Computed values

Within optB88-vdW, Al4Ga3CuCa2 [P-4m2] is found to have an enthalpy of formation of -0.38 eV atom⁻¹. Within DFT-LDA, MgZrIn [P4/nmm] is found to have an enthalpy of formation of -0.17 eV atom⁻¹.